Simulation summary

Sb3ScTe6, sheet
functional: PET-OMAD-S (machine-learned potential)
remark: doubtful: the cell and its end members may not have kept one structure
mixing energy relative to isostructural Sc2Te3 and Sb2Te3 sheets: -2.410 meV per atom

Sc3Sb5Te12, sheet
functional: HSEsol
remark: doubtful: it includes the strain energy of another functional's geometry
mixing energy relative to isostructural Sc2Te3 and Sb2Te3 sheets: -11.18 meV per atom